Computed values

- Cu [Fm3̄m, No. 225], substitutional Zn-Cl pair (both on Cu sites), 108-site supercell, 2.87 Å apart, on lattice sites 2.53 Å apart, sharing 4 host neighbours: r²SCAN (remark: this method missed its lab check on indium's pairs in Cu and Ag) E_b (positive if bound) 0.003 eV
- Mo [Im3̄m, No. 229], substitutional-interstitial Ru-O pair (Ru on the Mo site), 108-site supercell, 2.75 Å apart, sharing no host neighbours, O beside 5 Mo: PBEsol on rescaled r2SCAN geometries (remark: not checked against measurements; the interaction reaches far, so further shells and periodic images may matter) E_b (positive if bound) 0.192 eV